DFT results

| compound | case | functional | remark | transition-state Ni–N bond length for the bond being broken [Å] | magnitude of the TS imaginary frequency with the slab atoms held fixed [cm⁻¹] | net Bader charge on the adsorbate in the activated complex [e] | zero-point energy correction to the forward activation energy [eV] |
|---|---|---|---|---|---|---|---|
| reaction Ni(tmeda)Cl2* → NiCl2* + tmeda* on Al/Ni-terminated NiAl(110) precovered with 7.3 CH3 per nm² | 1.64 nm² cell, tmeda: tetramethylethylenediamine | rev-vdW-DF2 | DFT didn't follow the whole path | 2.22 | 30 | -0.73 | -0.03 |